the (100) columbite-type SnO$_{2}$ surface (4.7 Å slab) was studied in r2SCAN, where its mean nearest-neighbour distance equals 1.981 Å, its film thickness (nucleus to nucleus) equals 4.555 Å and its shortest interatomic contact equals 1.962 Å.

Within PBE, the (100) β-GaAlO$_{3}$ surface [C2/m, No. 12] (11.8 Å slab) is found to have a mean nearest-neighbour distance of 1.862 Å, a film thickness (nucleus to nucleus) of 9.950 Å and a shortest interatomic contact of 1.821 Å.